Relaxed structures from a DFT study of BH3 adsorbed on Ir(111) precovered with 3.1 acac per nm²

They can include metastable forms and reference structures, such as a clean host or a free molecule. Learned potentials proposed many of the starting structures, and made any amorphous part.

A slab (C25H35Ir150O10), relaxed in rev-vdW-DF2 with the first 100 atoms held:
220
Lattice="13.643 0 0 -6.8215 11.8152 0 0 0 30" pbc="T T F"
Ir 1.364 0.788 6
Ir 4.093 0.788 6
Ir 6.821 0.788 6
Ir 9.55 0.788 6
Ir 12.279 0.788 6
Ir 0 3.151 6
Ir 2.729 3.151 6
Ir 5.457 3.151 6
Ir 8.186 3.151 6
Ir 10.914 3.151 6
Ir -1.364 5.514 6
Ir 1.364 5.514 6
Ir 4.093 5.514 6
Ir 6.822 5.514 6
Ir 9.55 5.514 6
Ir -2.729 7.877 6
Ir 0 7.877 6
Ir 2.729 7.877 6
Ir 5.457 7.877 6
Ir 8.186 7.877 6
Ir -4.093 10.24 6
Ir -1.364 10.24 6
Ir 1.364 10.24 6
Ir 4.093 10.24 6
Ir 6.822 10.24 6
Ir 0 0 8.228
Ir 2.729 0 8.228
Ir 5.457 0 8.228
Ir 8.186 0 8.228
Ir 10.914 0 8.228
Ir -1.364 2.363 8.228
Ir 1.364 2.363 8.228
Ir 4.093 2.363 8.228
Ir 6.822 2.363 8.228
Ir 9.55 2.363 8.228
Ir -2.729 4.726 8.228
Ir 0 4.726 8.228
Ir 2.729 4.726 8.228
Ir 5.457 4.726 8.228
Ir 8.186 4.726 8.228
Ir -4.093 7.089 8.228
Ir -1.364 7.089 8.228
Ir 1.364 7.089 8.228
Ir 4.093 7.089 8.228
Ir 6.821 7.089 8.228
Ir -5.457 9.452 8.228
Ir -2.729 9.452 8.228
Ir 0 9.452 8.228
Ir 2.729 9.452 8.228
Ir 5.457 9.452 8.228
Ir 0 1.575 10.456
Ir 2.729 1.575 10.456
Ir 5.457 1.575 10.456
Ir 8.186 1.575 10.456
Ir 10.914 1.575 10.456
Ir -1.364 3.938 10.456
Ir 1.364 3.938 10.456
Ir 4.093 3.938 10.456
Ir 6.822 3.938 10.456
Ir 9.55 3.938 10.456
Ir -2.729 6.301 10.456
Ir 0 6.301 10.456
Ir 2.729 6.301 10.456
Ir 5.457 6.301 10.456
Ir 8.186 6.301 10.456
Ir -4.093 8.665 10.456
Ir -1.364 8.665 10.456
Ir 1.364 8.665 10.456
Ir 4.093 8.665 10.456
Ir 6.821 8.665 10.456
Ir -5.457 11.027 10.456
Ir -2.729 11.027 10.456
Ir 0 11.027 10.456
Ir 2.729 11.027 10.456
Ir 5.457 11.027 10.456
Ir 1.364 0.788 12.684
Ir 4.093 0.788 12.684
Ir 6.821 0.788 12.684
Ir 9.55 0.788 12.684
Ir 12.279 0.788 12.684
Ir 0 3.151 12.684
Ir 2.729 3.151 12.684
Ir 5.457 3.151 12.684
Ir 8.186 3.151 12.684
Ir 10.914 3.151 12.684
Ir -1.364 5.514 12.684
Ir 1.364 5.514 12.684
Ir 4.093 5.514 12.684
Ir 6.822 5.514 12.684
Ir 9.55 5.514 12.684
Ir -2.729 7.877 12.684
Ir 0 7.877 12.684
Ir 2.729 7.877 12.684
Ir 5.457 7.877 12.684
Ir 8.186 7.877 12.684
Ir -4.093 10.24 12.684
Ir -1.364 10.24 12.684
Ir 1.364 10.24 12.684
Ir 4.093 10.24 12.684
Ir 6.822 10.24 12.684
Ir -0.009 0.015 14.929
Ir -1.358 2.374 14.909
Ir 1.352 2.373 14.928
Ir 4.082 2.354 14.903
Ir 6.804 2.352 14.892
Ir 9.552 2.383 14.896
Ir -2.731 4.742 14.93
Ir -0.003 4.724 14.91
Ir 2.726 4.714 14.908
Ir 5.438 4.715 14.88
Ir 8.191 4.736 14.906
Ir -4.094 7.089 14.909
Ir -1.372 7.105 14.93
Ir 1.369 7.088 14.89
Ir 4.101 7.1 14.891
Ir 6.822 7.089 14.909
Ir 2.741 9.446 14.876
Ir -2.721 9.479 14.942
Ir 0.003 9.461 14.918
Ir 5.452 9.452 14.896
Ir 8.164 9.452 14.927
Ir -4.122 11.8 14.941
Ir 1.358 11.804 14.89
Ir 4.089 11.813 14.883
Ir -1.363 11.813 14.966
Ir 10.885 1.547 17.046
Ir 8.212 1.57 17.037
Ir 6.812 3.938 17.031
Ir 5.434 6.242 17.049
Ir 2.728 11.015 17.043
Ir -0.014 1.591 17.123
Ir 2.712 1.573 17.089
Ir 5.524 1.599 17.1
Ir -1.361 3.944 17.131
Ir 9.548 3.899 17.128
Ir 1.393 3.969 17.099
Ir -2.707 6.309 17.114
Ir 0.034 6.334 17.064
Ir 2.756 6.306 17.072
Ir 1.433 8.637 17.066
Ir 6.829 8.583 17.079
Ir -4.091 8.682 17.054
Ir -1.33 8.67 17.137
Ir -5.516 10.995 17.141
Ir -2.762 11.04 17.14
Ir 5.404 11.041 17.117
Ir 4.11 3.887 17.239
Ir 8.184 6.275 17.157
Ir 4.117 8.667 17.224
Ir 0.049 11.014 17.205
O 6.362 8.392 19.04
C 3.031 1.798 19.137
O 5.399 2.075 19.098
C 5.118 9.003 19.142
C 4.22 2.807 19.156
O 1.229 4.215 19.23
O -2.983 6.481 19.239
O -1.22 8.785 19.242
C 5.361 10.546 19.152
O -0.309 1.7 19.289
O 9.303 3.909 19.275
C -1.162 3.963 19.283
C 8.278 6.081 19.308
C -0.052 10.908 19.343
O -5.877 10.955 19.27
O -2.968 11.325 19.257
C 0.09 4.71 19.527
C 9.482 6.918 19.496
H -0.798 11.703 19.538
H 7.573 1.617 19.647
H 2.155 2.244 19.63
H -2.017 4.492 19.715
H 7.394 6.559 19.746
H 4.526 11.031 19.684
C 3.4 0.534 19.823
C -1.097 2.571 19.752
C 8.498 4.721 19.805
C 6.653 10.836 19.836
C -0.632 9.662 19.91
H 9.298 1.255 20.008
H -3.531 8.914 20.035
C 1.223 11.327 20.012
H 5.031 4.55 20.14
H 4.235 7.304 20.101
C 8.259 0.988 20.231
H 0.945 6.542 20.247
H 8.338 8.607 20.17
C 4.225 3.818 20.291
H 3.268 4.354 20.331
H -0.862 6.503 20.258
C -4.303 8.181 20.299
C 4.327 8.386 20.28
C 0.055 5.92 20.417
H 3.331 8.832 20.366
O 2.039 10.52 20.462
H 6.996 3.607 20.81
C 11.709 2.213 20.947
H 10.738 2.721 20.882
H 11.565 1.13 21.033
C 7.821 4.29 21.075
H 4.872 8.533 21.234
C 3.323 0.478 21.322
H 8.077 1.179 21.306
H 4.393 3.303 21.259
C 6.673 10.902 21.343
H -4.175 7.901 21.366
C -0.58 9.432 21.394
H 0.063 5.57 21.469
H 7.41 5.14 21.634
H 0.419 9.041 21.642
H 0.318 0.028 21.665
H 4.246 0.937 21.721
H 2.477 1.068 21.699
H 8.525 3.723 21.701
H -1.346 8.705 21.693
H 7.292 10.074 21.725
H -3.558 11.256 21.675
H 5.666 10.821 21.769
H -1.428 2.582 21.859
H -0.701 10.376 21.946
